Calculations on the (11-20) surface of HgZnO2 in P3m1 (6.7 Å film) with PBEsol yield a calculated E_g of 1.25 eV.
With PET-OMAD-S (machine-learned potential), we obtain for a (11-20)-oriented surface of ordered Sn1.5Ge0.5C in P3m1 (7.5 Å film) a surface energy γ of 0.93 J/m².
With PBEsol, we obtain for In3Ga2P4As in Imm2 (remark: without LO-TO splitting) a highest phonon wavenumber at q = 0 (without LO–TO splitting) of 343 cm^-1.
Calculations on a (11-20)-oriented surface of TiCu in P-6m2 (6.8 Å film) with PBE yield a work function φ of 3.56 eV.
With PBE, we obtain for In2S2Se in C2 a mean separation ⟨d⟩ between selenium and its 4 closest neighbors of 2.764 angstrom.
When undoped AlN (wurtzite, P63mc) is measured, the band gap is 6.23 eV (direct). Calculations on Pb_Al in AlN (aluminium nitride) in R3m (under +2.25% of biaxial strain in the (111) plane, 1 in 16) with PBEsol+D3 yield a calculated widest DOS gap near the Fermi level E_F of 2.246 eV and a calculated HOMO-LUMO energy gap ΔE_HL of 0.000 eV.
As measured, SiO2 (phase not stated) has an electron affinity of 0.9 eV. With HSE06@PBE, we obtain for the (0001) surface of α-quartz SiO2 in P3121 (5.5 Å film) an E_vac − E_CBM of 4.32 eV.
Calculations on Bi_Pb in Ca3PbF8 in P4/mmm (1 in 4) with PBE+D3(BJ) (remark: doubtful: it includes the strain energy of another functional's geometry) yield a substitution energy of 2.49 eV.